DFT results

1. KUCuS3 (Cmcm), +0.5% axial strain in the [001] direction: CHGNet 0.3.0 (machine-learned potential) elastic strain energy 0.079 meV per atom, stress along the uniaxial loading direction (positive for tension) 0.232 GPa